DFT results

We ran DFT (r2SCAN) on vacancy-mediated migration of Pd in MoN (Pnma, no. 62) (on Mo's site, paired with a vacancy of Mo, axes b < c < a) (remark: a structure wasn't relaxed in its final electronic state) and found that its Bader charge of Pd (at the transition state) is 0.41 e, its magnetic moment of Pd (at the transition state) is 0.02 μB, its relaxation volume (at the transition state) is 1.7 Å³, its shortest Pd-N distance (at the transition state) is 2.14 Å and its shortest Pd-Mo distance (at the transition state) is 2.59 Å. When the Pd_{i} defect in MoP (P-6m2, no. 187) is calculated with DFT (r2SCAN), the Bader charge of Pd is -0.83 e, the magnetic moment of Pd is 0 μB, the relaxation volume is 20.9 Å³, the shortest Pd-P distance is 2.14 Å and the shortest Pd-Mo distance is 2.61 Å. When Pd_i in a-SiN:H ([H] = 20 at.%) (charge +2, mean over cells' lowest sites) is calculated with DFT (r2SCAN) (remark: the glass is a bond-switching model; the guest binds to a flaw of the glass in some cells), the Bader charge of Pd is 0.21 e and the net spin moment is 0.0 μB. We ran r2SCAN+rVV10 on an Pd adatom on monolayer 1H-MoS2 (free-standing, one S vacancy in the upper face) under 6% biaxial tension (where it lands from below) and found that its Bader charge of Pd is 0.19 e, its Hirshfeld moment of Pd is 0.01 μB, its net spin moment is 2 μB, its shortest Pd-S distance is 2.29 Å and its shortest Pd-Mo distance is 2.85 Å.